DFT results

1. Co$_{7}$Al$_{9}$ (space group Pm$\bar{3}$m, cubic): DFT (PBEsol) density of states within about 0.4 eV of the Fermi level 0.543 states/eV per atom, spin polarisation near the Fermi level 10.98 %, largest spin moment on one atom 0.320 μB
2. Ti$_{4}$Al$_{2}$CN (space group P$\bar{3}$m1, trigonal), (10$\bar{1}$0) slab, 10.4 Å film: DFT-LDA density of states within about 0.2 eV of the Fermi level 0.716 states/eV per atom
3. CoNiCu (space group Imm2, orthorhombic), (100) slab, 4.9 Å film: DFT (PBEsol) work function 4.6 eV
4. In2AlSe3, sheet: HSE06@PBE ionization energy 6.4 eV